gaseous CoI3, name: cobalt triiodide / G0W0@ωB97X-D3(BJ)//ωB97X-D3(BJ) (remark: not checked against measurements) / binding energy of the occupied level numbered 1 from the HOMO, degenerate sets counted once: 9.1 eV / binding energy of the occupied level numbered 2 from the HOMO, degenerate sets counted once: 9.7 eV / binding energy of the occupied level numbered 3 from the HOMO, degenerate sets counted once: 9.9 eV / binding energy of the occupied level numbered 4 from the HOMO, degenerate sets counted once: 10.1 eV / binding energy of the occupied level numbered 5 from the HOMO, degenerate sets counted once: 10.1 eV / binding energy of the occupied level numbered 6 from the HOMO, degenerate sets counted once: 10.3 eV